Calculated properties

Formula, Case, Functional, Remark, Ru 3d5/2 XPS peak position on a Fermi-referenced binding-energy scale calibrated with one measured line [eV], Ru 3d5/2 core-level shift with respect to the substrate line [eV]
bare (0001)-oriented ruthenium surface, "surface Ru atom (bonded to 9 Ru, and to S of the adsorbate; level with the adsorbate-free surface's top heavy atom; one of 2 alike) beside the adsorbed product of the step EtSH → SEt* + H* (EtSH dissociates at a bond to H), surface concentration Γ = 0.99 nm⁻²", RPBE ΔSCF on r²SCAN+rVV10 geometries, "its lab check passed, but had no case like this; the product may have lower forms", 279.73, -0.27